* Ru2NbAl (Fm-3m): RPBE (remark: not checked against measurements; it has a gap in HSE06, so may be no metal) spin-summed Fermi surface area 2.52 Å⁻², mean Fermi velocity v$_{F}$ 3.86 ×10⁵ m/s, DOS at E$_{F}$ 0.0624 states/(eV atom)
* D022 Al$_{3}$Ta, D0₂₂ phase: r2SCAN meta-GGA (remark: not checked against measurements) spin-summed Fermi surface area 5.21 Å⁻², mean Fermi velocity v$_{F}$ 4.58 ×10⁵ m/s, DOS at E$_{F}$ 0.180 states/(eV atom)
* ZrNi$_{2}$Al$_{5}$ (I4/mmm, tetragonal): HSE06 hybrid DFT (remark: not checked against measurements) spin-summed Fermi surface area 18.4 Å⁻², mean Fermi velocity v$_{F}$ 7.49 ×10⁵ m/s, DOS at E$_{F}$ 0.237 states/(eV atom)
* rocksalt NbC: RPBE (remark: not checked against measurements) spin-summed Fermi surface area 42.1 Å⁻², mean Fermi velocity v$_{F}$ 8.04 ×10⁵ m/s, DOS at E$_{F}$ 0.374 states/(eV atom)
* LuPt2Si2 (I4/mmm): r2SCAN meta-GGA (remark: not checked against measurements; the lattice has imaginary phonons at 295 K in one or more functionals) spin-summed Fermi surface area 27.2 Å⁻², mean Fermi velocity v$_{F}$ 6.18 ×10⁵ m/s, DOS at E$_{F}$ 0.510 states/(eV atom)
* blue gold (AuIn$_{2}$): LAK (remark: not checked against measurements) spin-summed Fermi surface area 26.8 Å⁻², mean Fermi velocity v$_{F}$ 13.5 ×10⁵ m/s, DOS at E$_{F}$ 0.314 states/(eV atom)
* Ga (Cmcm, orthorhombic): TASK (remark: not checked against measurements; the lattice has imaginary phonons at 295 K in one or more functionals) spin-summed Fermi surface area 41.6 Å⁻², mean Fermi velocity v$_{F}$ 17.8 ×10⁵ m/s, DOS at E$_{F}$ 0.284 states/(eV atom)
* delta-Pd$_{2}$Al$_{3}$ (P$\bar{3}$m1, trigonal): RPBE (remark: not checked against measurements) spin-summed Fermi surface area 21.4 Å⁻², mean Fermi velocity v$_{F}$ 9.67 ×10⁵ m/s, DOS at E$_{F}$ 0.249 states/(eV atom)
* ZrAu$_{3}$ (Pmmn, orthorhombic), a < b setting: DFT (PBEsol) (remark: not checked against measurements) spin-summed Fermi surface area 22.0 Å⁻², mean Fermi velocity v$_{F}$ 5.43 ×10⁵ m/s, DOS at E$_{F}$ 0.484 states/(eV atom)
* WAlB (Cmcm): TASK (remark: not checked against measurements) spin-summed Fermi surface area 12.9 Å⁻², mean Fermi velocity v$_{F}$ 5.94 ×10⁵ m/s, DOS at E$_{F}$ 0.176 states/(eV atom)
* B2 IrAl: RPBE (remark: not checked against measurements) spin-summed Fermi surface area 13.4 Å⁻², mean Fermi velocity v$_{F}$ 8.80 ×10⁵ m/s, DOS at E$_{F}$ 0.209 states/(eV atom)
* ZrSi2 (Cmcm): DFT (PBEsol) (remark: not checked against measurements) spin-summed Fermi surface area 12.4 Å⁻², mean Fermi velocity v$_{F}$ 6.53 ×10⁵ m/s, DOS at E$_{F}$ 0.209 states/(eV atom)
* Mg$_{2}$Cu$_{3}$Si (P6$_{3}$/mmc, hexagonal): DFT (PBEsol) (remark: not checked against measurements) spin-summed Fermi surface area 21.1 Å⁻², mean Fermi velocity v$_{F}$ 8.51 ×10⁵ m/s, DOS at E$_{F}$ 0.221 states/(eV atom)
* Ti2Rh (I4/mmm): DFT (PBEsol) (remark: not checked against measurements) spin-summed Fermi surface area 21.4 Å⁻², mean Fermi velocity v$_{F}$ 4.77 ×10⁵ m/s, DOS at E$_{F}$ 0.420 states/(eV atom)
* Ti$_{2}$SnC MAX phase: TASK (remark: not checked against measurements) spin-summed Fermi surface area 23.2 Å⁻², mean Fermi velocity v$_{F}$ 6.03 ×10⁵ m/s, DOS at E$_{F}$ 0.395 states/(eV atom)
* SrCu$_{2}$Ga (R$\bar{3}$m, rhombohedral): LAK (remark: not checked against measurements) spin-summed Fermi surface area 24.4 Å⁻², mean Fermi velocity v$_{F}$ 8.56 ×10⁵ m/s, DOS at E$_{F}$ 0.469 states/(eV atom)
* tetragonal Mo5Si3 (I4/mcm): r2SCAN meta-GGA (remark: not checked against measurements) spin-summed Fermi surface area 19.2 Å⁻², mean Fermi velocity v$_{F}$ 3.85 ×10⁵ m/s, DOS at E$_{F}$ 0.485 states/(eV atom)
* gamma-TiAl: r2SCAN meta-GGA (remark: not checked against measurements) spin-summed Fermi surface area 33.7 Å⁻², mean Fermi velocity v$_{F}$ 4.66 ×10⁵ m/s, DOS at E$_{F}$ 0.773 states/(eV atom)
* LuSi (Cmcm): r2SCAN+SOC (remark: not checked against measurements) spin-summed Fermi surface area 19.1 Å⁻², mean Fermi velocity v$_{F}$ 5.88 ×10⁵ m/s, DOS at E$_{F}$ 0.420 states/(eV atom)
* Hf2Pd2In (P4/mbm): r2SCAN meta-GGA (remark: not checked against measurements; the lattice has imaginary phonons at 295 K in one or more functionals) spin-summed Fermi surface area 18.6 Å⁻², mean Fermi velocity v$_{F}$ 5.26 ×10⁵ m/s, DOS at E$_{F}$ 0.481 states/(eV atom)
* Mg$_{2}$Rh (I4/mmm, tetragonal): RPBE (remark: not checked against measurements) spin-summed Fermi surface area 22.6 Å⁻², mean Fermi velocity v$_{F}$ 7.67 ×10⁵ m/s, DOS at E$_{F}$ 0.339 states/(eV atom)
* NiAs-type RhTe: HSE06 hybrid DFT (remark: not checked against measurements) spin-summed Fermi surface area 27.1 Å⁻², mean Fermi velocity v$_{F}$ 8.00 ×10⁵ m/s, DOS at E$_{F}$ 0.494 states/(eV atom)
* MgAg$_{2}$In (Fm$\bar{3}$m, cubic): r2SCAN+SOC (remark: not checked against measurements; the lattice has imaginary phonons at 295 K in one or more functionals) spin-summed Fermi surface area 25.1 Å⁻², mean Fermi velocity v$_{F}$ 14.6 ×10⁵ m/s, DOS at E$_{F}$ 0.202 states/(eV atom)
* Ti3AlC2 (P63/mmc): HSE06 hybrid DFT (remark: not checked against measurements) spin-summed Fermi surface area 15.2 Å⁻², mean Fermi velocity v$_{F}$ 5.43 ×10⁵ m/s, DOS at E$_{F}$ 0.241 states/(eV atom)
* Mg$_{2}$Cu (Fddd, orthorhombic), axes labelled so that c > b > a: r2SCAN+SOC (remark: not checked against measurements) spin-summed Fermi surface area 21.7 Å⁻², mean Fermi velocity v$_{F}$ 9.42 ×10⁵ m/s, DOS at E$_{F}$ 0.276 states/(eV atom)
* Pt2Mo-type VNi$_{2}$: DFT (PBEsol) (remark: not checked against measurements) spin-summed Fermi surface area 45.7 Å⁻², mean Fermi velocity v$_{F}$ 3.97 ×10⁵ m/s, DOS at E$_{F}$ 0.856 states/(eV atom)
* W (Im-3m): LAK (remark: not checked against measurements) spin-summed Fermi surface area 30.1 Å⁻², mean Fermi velocity v$_{F}$ 10.5 ×10⁵ m/s, DOS at E$_{F}$ 0.322 states/(eV atom)
* AlB2-type VB2 (P6/mmm): r2SCAN+SOC (remark: not checked against measurements) spin-summed Fermi surface area 42.1 Å⁻², mean Fermi velocity v$_{F}$ 5.64 ×10⁵ m/s, DOS at E$_{F}$ 0.403 states/(eV atom)
* ThCr2Si2-type YIr$_{2}$Si$_{2}$: RPBE (remark: not checked against measurements) spin-summed Fermi surface area 18.1 Å⁻², mean Fermi velocity v$_{F}$ 6.32 ×10⁵ m/s, DOS at E$_{F}$ 0.421 states/(eV atom)
* LuRh$_{3}$B$_{2}$ (P6/mmm, hexagonal): DFT (PBEsol) (remark: not checked against measurements) spin-summed Fermi surface area 24.5 Å⁻², mean Fermi velocity v$_{F}$ 6.14 ×10⁵ m/s, DOS at E$_{F}$ 0.351 states/(eV atom)
* eta2-CuAl: LAK (remark: not checked against measurements) spin-summed Fermi surface area 24.8 Å⁻², mean Fermi velocity v$_{F}$ 11.7 ×10⁵ m/s, DOS at E$_{F}$ 0.189 states/(eV atom)
* L12 ScIr$_{3}$: r2SCAN+SOC (remark: not checked against measurements) spin-summed Fermi surface area 43.8 Å⁻², mean Fermi velocity v$_{F}$ 4.40 ×10⁵ m/s, DOS at E$_{F}$ 1.17 states/(eV atom)